DFT results

Ir$_{3}$Rh, (0001) film, ~11 Å thick, outermost Ir replaced by Cu | r2SCAN | density of states within about 0.2 eV of the Fermi level 1.076 states/eV per atom
VPd$_{3}$ (P6$_{3}$/mmc) | PBEsol+SOC | density of states within about 0.2 eV of the Fermi level 0.841 states/eV per atom | largest spin moment on one atom 0.986 μB | largest orbital moment on one atom, in size 0.005 μB
Cu$_{8}$Al, (100) film, slab thickness ca. 8 Å, Miller indices {110} referred to the underlying cubic lattice | SOGGA (remark: doubtful) | density of states within about 0.2 eV of the Fermi level 0.293 states/eV per atom
VNiGe (P2$_{1}$/m) | r2SCAN+rVV10 | density of states within about 0.2 eV of the Fermi level 0.561 states/eV per atom
Y6In2N (Fm-3m), (111) surface, 22.1 Å film | r2SCAN | density of states within about 0.2 eV of the Fermi level 0.892 states/eV per atom
Zr$_{3}$Al$_{2}$(1 0 0) slab (P4$_{2}$/mnm), t$_{film}$ = 15.2 Å | PBEsol | density of states within about 0.2 eV of the Fermi level 1.159 states/eV per atom
germanium(II) telluride (GeTe) (R-3m) | r2SCAN+SOC | density of states within about 0.2 eV of the Fermi level 0.051 states/eV per atom
RuFeAl2 (Fm-3m) | r2SCAN | density of states within about 0.2 eV of the Fermi level 1.082 states/eV per atom | mean Fermi velocity 2.927 10⁵ m/s | spin polarisation near the Fermi level -81.70 % | largest spin moment on one atom 1.582 μB
MoNiSi(1 0 0) slab (Pnma), t$_{film}$ = 11.9 Å | SOGGA | density of states within about 0.2 eV of the Fermi level 0.674 states/eV per atom
ZrTiSn(1 0 0) slab (I4/mmm), t$_{film}$ = 7.9 Å | PBEsol | density of states within about 0.2 eV of the Fermi level 1.141 states/eV per atom | spin polarisation near the Fermi level -0.04 % | largest spin moment on one atom 0.903 μB
RhAu$_{3}$Cu$_{4}$(1 0 0) slab (C2/m), t$_{film}$ = 10.0 Å | r2SCAN+SOC | density of states within about 0.2 eV of the Fermi level 0.395 states/eV per atom
NbPtCu, (11-20) film, about 9 Å thick, with Ni for the outermost Cu | HSE06 | density of states within about 0.2 eV of the Fermi level 0.666 states/eV per atom